1. amorphous InGaZnO4 of low density (5.24 g/cm³), Ga atom (bonded to 5 O; to 4 O without the defect; 3.47 Å from the defect) at an O vacancy holding one H (charge -1; as H on metal; the missing O was bonded to 1 Ga and 2 Zn; nearest metals Zn at 1.3 Å, Zn at 1.6 Å, Ga at 1.7 Å, In at 3.1 Å and Zn at 3.5 Å): HSE06 on r2SCAN geometries (remark: such values missed their lab check; a learned potential made the glass; metals trap two of the electrons, and in HSE06 such forms are almost never as stable as charge +1) NQCC C_Q for Ga-71 -20.5 MHz